tetragonal strontium titanate, Cr-for-Ti substitution, charge +1, spin 1/2, about C1 symmetry, nucleus: Sr with 12 O at 2.65 to 2.95 Å, 3.31 Å from the atom with the most spin | r²SCAN on HSE06 geometries (remark: some of the distortion may be the host's own) | ⁸⁷Sr quadrupole coupling e²Qq/h 7.55 MHz | atomic spin population (Voronoi partitioning) 0.001 electrons